{"formula": "BaSr2CdGe4Si", "sg": "Cm", "xc": "r2SCAN meta-GGA", "remark": "doubtful: it includes the strain energy of another functional's geometry", "formation energy referenced to the Cm phases of Sr3CdGe4Si and Ba3CdGe4Si [meV/atom]": 10.60}